Simulation summary

Compound & Space group & Case & Theory & Remark & Result \\
\hline
ordered Hf0.5Zr0.5O2 & No. 7 & Ta_Hf–La_Zr pair, modeled as an ordered alloy & HSE06 & some electrons of La_Zr–Ta_Hf(-4) may be the host's own & (4-/-) thermodynamic transition level above the valence band edge 5.15 eV; (4-/-) thermodynamic transition level below the conduction band edge 0.44 eV \\
2H-moly disulfide & No. 194 & Ba_Mo & DD-RSH-CAM & further charges may be stable & (0/+) thermodynamic transition level above the valence band edge 0.01 eV; (0/+) thermodynamic transition level below the conduction band edge 1.47 eV; (-/0) thermodynamic transition level above the valence band edge 0.30 eV; (-/0) thermodynamic transition level below the conduction band edge 1.18 eV; (2-/-) thermodynamic transition level above the valence band edge 1.27 eV; (2-/-) thermodynamic transition level below the conduction band edge 0.21 eV \\
ordered Mg0.25Cd0.75Te & No. 121 & Te_Cd, Wyckoff 4d, x = 0, y = 0.5, z = 0.25 & r2SCAN+rVV10 with HSE06 band edges & - & (+/2+) thermodynamic transition level above the valence band edge 0.21 eV; (+/2+) thermodynamic transition level below the conduction band edge 1.80 eV; (0/+) thermodynamic transition level above the valence band edge 0.58 eV; (0/+) thermodynamic transition level below the conduction band edge 1.43 eV; (-/0) thermodynamic transition level above the valence band edge 1.47 eV; (-/0) thermodynamic transition level below the conduction band edge 0.55 eV \\
InGaZnO4 & P2/m & Zn on Ga's site next to a vacancy of In, an ordered alloy & HSE06 & Zn_Ga–v_In(+1) can rearrange into a lower defect; the host may rearrange around Zn_Ga–v_In(+1); a lower state of Zn_Ga–v_In(+1) may be missing; Zn_Ga–v_In(0) can rearrange into a lower defect; the host may rearrange around Zn_Ga–v_In(0); Zn_Ga–v_In can rearrange into a lower defect & (0/+) thermodynamic transition level above the valence band edge 0.45 eV; (0/+) thermodynamic transition level below the conduction band edge 2.53 eV \\
Bi1 O19 Ta7 & No. 188 & v_O, Wyckoff position 4h (1/3, 2/3, 0.17) & HSE06 & further charges may be stable & (+/2+) thermodynamic transition level above the valence band edge 3.25 eV; (+/2+) thermodynamic transition level below the conduction band edge 1.17 eV; (0/+) thermodynamic transition level above the valence band edge 3.34 eV; (0/+) thermodynamic transition level below the conduction band edge 1.08 eV \\
orthorhombic yttrium monoaluminate & - & Y_i & HSE06 & - & (-/0) thermodynamic transition level above the valence band edge 6.54 eV; (-/0) thermodynamic transition level below the conduction band edge 0.89 eV; (2-/-) thermodynamic transition level above the valence band edge 6.85 eV; (2-/-) thermodynamic transition level below the conduction band edge 0.58 eV; (3-/2-) thermodynamic transition level above the valence band edge 7.21 eV; (3-/2-) thermodynamic transition level below the conduction band edge 0.22 eV \\
brannerite-type magnesium metavanadate & - & F_O, Wyckoff 4i, at 0.35 0 0.89 in direct coordinates & r2SCAN with HSE06 band edges & - & (0/+) thermodynamic transition level above the valence band edge 2.64 eV; (0/+) thermodynamic transition level below the conduction band edge 1.52 eV \\
ordered Mg0.5Cd0.5SiAs2 & No. 82 & P_Si, Wyckoff 2d, x = 0, y = 0.5, z = 0.75 & HSE06 & further charges may be stable & (-/+) thermodynamic transition level above the valence band edge 1.48 eV; (-/+) thermodynamic transition level below the conduction band edge 0.41 eV \\
Pb1 Sn1 Te2 & No. 160 & Sb_Sn & r2SCAN+rVV10 with HSE06 band edges & further charges may be stable & (-/+) thermodynamic transition level above the valence band edge 0.32 eV; (-/+) thermodynamic transition level below the conduction band edge 0.21 eV \\
O9 Si3 Sn1 Sr1 & No. 188 & Al_Si & HSE06 & further charges may be stable & (-/0) thermodynamic transition level above the valence band edge 1.09 eV; (-/0) thermodynamic transition level below the conduction band edge 4.63 eV \\
LaZnSbO & P4/nmm & La on Zn's site & r2SCAN with HSE06 band edges & - & (0/+) thermodynamic transition level above the valence band edge 0.58 eV; (0/+) thermodynamic transition level below the conduction band edge 0.00 eV \\
Mg2 N3 Nb1 & No. 15 & Li_Mg & r2SCAN with HSE06 band edges & - & (-/0) thermodynamic transition level above the valence band edge 0.02 eV; (-/0) thermodynamic transition level below the conduction band edge 2.29 eV \\
Ga4 O7 Sn1 & No. 31 & Sn_i & HSE06 & further charges may be stable & (2+/4+) thermodynamic transition level above the valence band edge 0.99 eV; (2+/4+) thermodynamic transition level below the conduction band edge 2.91 eV; (0/2+) thermodynamic transition level above the valence band edge 2.85 eV; (0/2+) thermodynamic transition level below the conduction band edge 1.05 eV \\
Cu1 La3 O2 S3 & No. 62 & Zr_La, multiplicity 4, Wyckoff letter c, fractional position 0.29, 0.25, 0.39 & HSE06 & further charges may be stable & (0/+) thermodynamic transition level above the valence band edge 1.80 eV; (0/+) thermodynamic transition level below the conduction band edge 0.03 eV \\
O6 Sn1 Sr1 Te1 & No. 149 & Te_Sn & r2SCAN with HSE06 band edges & further charges may be stable & (0/2+) thermodynamic transition level above the valence band edge 2.73 eV; (0/2+) thermodynamic transition level below the conduction band edge 1.86 eV \\
uranyl dichloride & No. 62 & S_Cl & r2SCAN with HSE06 band edges & - & (+/3+) thermodynamic transition level above the valence band edge 0.76 eV; (+/3+) thermodynamic transition level below the conduction band edge 2.67 eV; (0/+) thermodynamic transition level above the valence band edge 1.98 eV; (0/+) thermodynamic transition level below the conduction band edge 1.45 eV; (-/0) thermodynamic transition level above the valence band edge 2.11 eV; (-/0) thermodynamic transition level below the conduction band edge 1.32 eV \\
Mo1 O6 Te1 & No. 148 & Nb_Mo & HSE06 & - & (-/3+) thermodynamic transition level above the valence band edge 1.07 eV; (-/3+) thermodynamic transition level below the conduction band edge 1.80 eV \\
Ag5 Ba2 La1 S6 & No. 12 & Y_Ba & HSE06 & - & (-/+) thermodynamic transition level above the valence band edge 2.10 eV; (-/+) thermodynamic transition level below the conduction band edge 0.16 eV \\
B1 Ba3 O3 P1 & No. 194 & C_P & HSE06 & - & (+/2+) thermodynamic transition level above the valence band edge 0.13 eV; (+/2+) thermodynamic transition level below the conduction band edge 2.14 eV; (0/+) thermodynamic transition level above the valence band edge 0.80 eV; (0/+) thermodynamic transition level below the conduction band edge 1.47 eV; (-/0) thermodynamic transition level above the valence band edge 1.38 eV; (-/0) thermodynamic transition level below the conduction band edge 0.89 eV \\
Zn4TeSe3 & R3m & Zn vacancy, site 3a at 0 0 0 & HSE06 & - & (2-/-) thermodynamic transition level above the valence band edge 0.97 eV; (2-/-) thermodynamic transition level below the conduction band edge 0.55 eV \\
spinel CdSc2Se4 & - & F_Se & r2SCAN+rVV10 with HSE06 band edges & - & (0/+) thermodynamic transition level above the valence band edge 1.34 eV; (0/+) thermodynamic transition level below the conduction band edge 0.01 eV \\
Cu1 In1 Mg2 S4 & No. 121 & Ni_Mg & DD-RSH-CAM & - & (0/2+) thermodynamic transition level above the valence band edge 1.34 eV; (0/2+) thermodynamic transition level below the conduction band edge 1.99 eV \\
Be1 Cd1 Te2 & No. 122 & Li_Cd & DD-RSH-CAM & - & (-/0) thermodynamic transition level above the valence band edge 0.06 eV; (-/0) thermodynamic transition level below the conduction band edge 2.95 eV \\
H6 Mg1 Sr2 & No. 164 & Na_Sr & r2SCAN with HSE06 band edges & - & (-/+) thermodynamic transition level above the valence band edge 1.28 eV; (-/+) thermodynamic transition level below the conduction band edge 2.45 eV \\